{"compound": "Ge2 Mg1 Ni2", "space_group": "I4/mmm, #139", "method": "r2SCAN", "resistivity times mean free path along worst axis [×10⁻¹⁶ Ω m²]": 10.2}